Computed values

According to r²SCAN, Cd5ZnTe3SSe2 (Cm) has an orientationally averaged effective hole mass (harmonic average) of 0.283 m0 and a mixing energy relative to Cd5ZnS4Se2 and Cd5ZnTe4Se2 in the Cm structure of 9.583 meV atom⁻¹.
According to LAK, BiMn2 (P4/nmm, #129) (remark: not the ground state) has a total magnetic moment per atom of 2.62 μB per atom.
At the rev-vdW-DF2 level, Al4CuAg2Ir (P3m1, #156) (+1.6% uniaxial strain along [11-20]) shows a N(E) within ~0.2 eV of E_F of 0.237 states/eV per atom.
According to HSE06, GaAlBaSe4 (Ama2, #40) (-1.5% uniaxial strain along [001]) has a calculated lowest direct band-gap energy E_dir of 3.520 eV.
According to rVV10, TiHf2S6 (P-3m1, #164) (-2% biaxial strain in the (0001) plane) has an atomic volume of 21.1 Å³/atom.
At the PET-OMAD-S (machine-learned potential) level, HgGa4P4S (R3m) (remark: without LO-TO splitting) shows a highest phonon wavenumber at q = 0 (without LO–TO splitting) of 371 1/cm.
According to HSE06, Zn2Mg2Ba (Cmmm, #65) (remark: doubtful) has a N(E) within ~0.2 eV of E_F of 0.463 states/eV per atom.
According to rVV10, In3AlO4Cl4 (Fmm2, #42) has an atomic volume of 18.8 Å³/atom.